Relaxed structures from a DFT study of Be on Al's site next to Ge on Al's site in AlN (P63mc)

They can include metastable forms, forms that only their symmetry keeps from distorting, and reference structures, such as a clean host or a free molecule. Many lattices were held, and may come from another functional. Learned potentials proposed many of the starting structures, and made any amorphous part.

A supercell with the defect (78 Al, 1 Be, 1 Ge and 80 N atoms, charge +1, net moment 1 μB), relaxed in HSE06:
160
Lattice="-12.4285 0 0 6.2142 -5.3817 9.9579 -1.5536 13.4542 0" pbc="T T T"
Al -12.387 1.769 -0.001
Al -6.222 1.795 0.001
Al -3.127 1.803 0.007
Al -10.875 4.479 0.001
Al -7.775 4.479 0.001
Al -4.661 4.487 0
Al -1.548 4.479 0
Al -12.427 7.176 0
Al -9.329 7.184 0.001
Al -6.216 7.176 0
Al -4.654 9.846 0.004
Al -7.778 9.87 0
Al -6.237 12.57 0.002
N -7.763 -0.897 1.894
N -4.656 -0.896 1.894
N -1.553 -0.897 1.876
N -9.32 1.796 1.898
N -6.213 1.791 1.901
N -3.104 1.789 1.899
N -0.003 1.794 1.896
N -10.876 4.483 1.903
N -7.766 4.484 1.901
N -4.659 4.482 1.899
N -1.555 4.484 1.9
N -9.323 7.174 1.903
N -6.213 7.177 1.899
N -3.107 7.175 1.897
N -0.001 7.177 1.902
N -10.875 9.864 1.899
N -7.767 9.867 1.901
N -4.657 9.87 1.897
N -1.557 9.865 1.895
N -10.875 -0.895 2.146
Al -7.767 0.897 2.49
Al -4.664 0.9 2.494
Al -1.553 0.923 2.504
Al -10.87 0.958 2.506
Al -9.317 3.593 2.486
Al -6.213 3.588 2.488
Al -3.108 3.592 2.491
Al -0.003 3.597 2.489
Al -10.876 6.278 2.489
Al -7.766 6.278 2.485
Al -4.66 6.277 2.486
Al -1.554 6.279 2.489
Al -9.319 8.965 2.485
Al -6.217 8.967 2.488
Al -3.11 8.959 2.491
Al 0.003 8.966 2.491
Al -10.822 11.632 2.5
Al -4.686 11.649 2.498
Al -1.583 11.618 2.518
Al -7.766 11.661 2.486
N -9.318 -1.795 4.399
N -6.211 -1.791 4.387
N -3.102 -1.79 4.385
N -0.012 -1.794 4.401
N -7.767 0.897 4.39
N -4.659 0.896 4.39
N -1.554 0.891 4.39
N 1.552 0.904 4.402
N -9.321 3.588 4.39
N -6.213 3.587 4.39
N -3.107 3.586 4.39
N -0.002 3.585 4.39
N -7.766 6.279 4.389
N -4.66 6.278 4.386
N -1.555 6.279 4.391
N 1.551 6.278 4.394
N -9.322 8.972 4.391
N -6.212 8.973 4.387
N -3.108 8.97 4.389
N -0.003 8.971 4.392
Al -7.761 -0.893 4.984
Al -4.661 -0.895 4.983
Al -1.562 -0.893 5.002
Al 1.554 -0.894 4.984
Al -9.313 1.798 4.985
Al -6.213 1.795 4.979
Al -3.111 1.796 4.985
Al -0.005 1.798 4.99
Al -7.765 4.483 4.973
Al -4.661 4.486 4.978
Al -1.556 4.485 4.98
Al 1.553 4.481 4.975
Al -9.32 7.174 4.964
Al -6.211 7.176 4.968
Al -3.11 7.172 4.98
Al -0.004 7.174 4.977
Al -7.765 9.868 4.973
Al -4.66 9.865 4.981
Al -1.557 9.857 4.989
Al 1.552 9.862 4.98
N -6.213 -3.59 6.88
N -3.109 -3.588 6.88
N -0.001 -3.588 6.883
N 3.107 -3.59 6.883
N -7.765 -0.899 6.882
N -4.659 -0.9 6.881
N -1.557 -0.897 6.891
N 1.553 -0.898 6.881
N -6.213 1.793 6.879
N -3.108 1.795 6.883
N -0.003 1.793 6.885
N 3.109 1.794 6.884
N -7.767 4.486 6.88
N -4.662 4.487 6.88
N -1.555 4.484 6.881
N 1.554 4.484 6.882
N -9.32 7.174 6.876
N -6.215 7.176 6.871
N -3.111 7.175 6.882
N -0.001 7.174 6.885
Al -7.762 6.278 7.43
Al 1.555 6.278 7.433
Al 3.109 8.971 7.431
Al -6.212 -1.795 7.469
Al -3.11 -1.798 7.479
Al 0 -1.793 7.475
Al 3.108 -1.791 7.467
Al -7.764 0.897 7.47
Al -4.661 0.896 7.471
Al -1.558 0.899 7.478
Al 1.554 0.898 7.471
Al -6.211 3.585 7.464
Al -3.111 3.591 7.472
Al -0.004 3.589 7.467
Al 3.11 3.588 7.467
Al -4.664 6.279 7.47
Al -1.56 6.277 7.468
Al -6.212 8.967 7.468
Al -3.109 8.969 7.471
Al -0.003 8.971 7.468
N -4.663 -4.566 9.378
N -1.553 -4.485 9.368
N 1.555 -4.484 9.369
N 4.661 -4.506 9.367
N -6.212 -1.819 9.371
N -3.115 -1.814 9.376
N 0 -1.793 9.372
N 3.112 -1.8 9.368
N -4.663 0.893 9.371
N -1.559 0.9 9.375
N 1.556 0.902 9.37
N 4.664 0.893 9.37
N -6.217 3.591 9.366
N -3.123 3.605 9.373
N 0.002 3.6 9.37
N 3.12 3.603 9.37
N -7.723 6.325 9.373
N -4.743 6.321 9.379
N -1.565 6.283 9.37
N 1.59 6.296 9.37
Be -6.195 7.197 9.542
Al -3.152 7.179 9.949
Ge 3.149 7.177 9.949
Al -3.122 -3.625 9.953
Al 3.114 1.794 9.956
Al -4.685 4.52 9.952
Al 4.682 4.492 9.956
